First-principles data

jeppeite (K$_{2}$Ti$_{6}$O$_{13}$) (space group C2/m), structure from r2SCAN relaxation
functional: PBEsol+DMFT at 600 K, paramagnetic
calculated band gap: 4.20 eV
measured: band gap 3.5 eV (powder)

double perovskite Cs$_{2}$NaFeCl$_{6}$ (space group Fm-3m)
functional: r2SCAN+U+rVV10, harmonic
remark: with Born charges and ε∞ in PBEsol+U
highest Γ-point phonon frequency including LO-TO splitting: 305 cm⁻¹